* NbSe2H (R3m, rhombohedral): r2SCAN+rVV10 computed band gap 1.51 eV
* CsScGeBr3Cl3 (P1, triclinic), in the RbScGeBr3Cl3 lattice: LC-ωPBE computed Eg^dir 9.061 eV